First-principles data

| compound | system | functional | remark | result |
|---|---|---|---|---|
| SiO2(101) (α-cristobalite, 4.9 single silanols/nm²) | reaction O-SiCl3* + N2H4 → O-SiCl2(NHNH2)* + HCl (co-reactant's ligand exchange; following O-H* + SiCl4 → O-SiCl3* + HCl; the grafted Si is bonded to one O of the surface), 1.63 nm² cell | HSE06-D3(BJ)//r2SCAN+rVV10 with a ωB97M-V cluster correction | not checked against measurements | pre-reaction adsorption energy (negative = energetically favorable) -0.99 eV; ΔE from infinitely separated reactants to infinitely separated products 0.04 eV; energy of the adsorbed products relative to the separated reactants, prior to desorption -0.33 eV; energy of desorption of the volatile reaction product 0.37 eV |
| Si(100)-(2×1):F with one F on each dimer atom | etch step (*Si)GeF3 + F2(g) → *SiF + GeF4(g) (F2 breaking the last Ge-Si back bond; once the site has reacted with 2 F2; Ge in place of the reacting Si atom), 1.18 nm² cell | r2SCAN+rVV10 | not checked against measurements | adsorption energy of the reactant in the initial state, negative when bound -0.17 eV |
| 2×1-reconstructed Ge(001), otherwise H-terminated | reaction GeH3C4H9(g) → GeH2C4H9* + H* (dissociative adsorption) at the two atoms of one dimer (bare Ge and bare Ge), 2.56 nm² cell | HSE06-D3(BJ)//r2SCAN+rVV10 with a ωB97M-V cluster correction | not checked against measurements | ΔE_ads before reaction (negative if bound) -0.67 eV; reaction energy ΔE, separated reactants → product -2.15 eV |